Simulation summary

crystal; symmetry; system; functional; surface energy [J/m²]
KNa2BiTe3; P213; (210) surface; r2SCAN+rVV10; 0.38